Calculated properties

TaWSTe<sub>3</sub> (space group Pm) by DFT-r2SCAN (remark: doubtful: it includes the strain energy of another functional's geometry) => formation energy -0.36 eV/atom
Ga<sub>3</sub>Au<sub>2</sub>Pt (space group C2) by DFT-PBEsol => formation energy -0.30 eV/atom
MoAsP (space group Cm) by PET-MAD-S 1.6 (machine-learned potential) => formation energy -0.39 eV/atom
ScInO3 (space group R3c) by revPBE => formation energy -2.36 eV/atom
NiRu2Al3 (space group P-3m1) by revPBE (remark: doubtful: it includes the strain energy of another functional's geometry) => formation energy -0.69 eV/atom
Ga<sub>3</sub>P<sub>2</sub>As (space group P3m1) by DFT-PBEsol => formation energy -0.37 eV/atom
CdPbCs<sub>2</sub>Br<sub>5</sub>Cl (space group P4/mmm) by DFT-PBE => formation energy -1.38 eV/atom
tetragonal WSi2 (space group I4/mmm) by DFT (LDA) => formation energy -0.43 eV/atom [observed: formation enthalpy -22 kcal/mol (C11 tetragonal)]
Ga<sub>3</sub>AsN<sub>2</sub> (space group Cmc2<sub>1</sub>) by rev-vdW-DF2 (remark: doubtful: it includes the strain energy of another functional's geometry) => formation energy -0.30 eV/atom
SnGe2Si3N8 (space group Pm) by DFT (LDA) (remark: doubtful: it includes the strain energy of another functional's geometry) => formation energy -0.74 eV/atom
Pb<sub>2</sub>SnCd<sub>3</sub>Au<sub>9</sub> (space group R3) by DFT-PBEsol => formation energy -0.07 eV/atom
Pt<sub>3</sub>Pd<sub>3</sub>Si<sub>2</sub>Ge (space group Pm) by DFT-PBE (remark: doubtful: it includes the strain energy of another functional's geometry) => formation energy -0.61 eV/atom
NbTa<sub>2</sub>Ge<sub>6</sub> (space group C222) by DFT-PBEsol (remark: doubtful: it includes the strain energy of another functional's geometry) => formation energy -0.36 eV/atom
Ta<sub>2</sub>AsPO<sub>10</sub> (space group C2) by DFT-PBEsol => formation energy -2.37 eV/atom
Ti<sub>2</sub>Ni<sub>2</sub>GePt (space group Pmn2<sub>1</sub>) by SevenNet-l3i5 (machine-learned potential) (remark: doubtful: it relaxed to a cell whose proportions differ from the given one's by over 8%) => formation energy -0.65 eV/atom
ordered W<sub>0.75</sub>Mo<sub>0.25</sub>SeTe (space group Pm) by r2SCAN+rVV10 (remark: doubtful: it includes the strain energy of another functional's geometry) => formation energy -0.36 eV/atom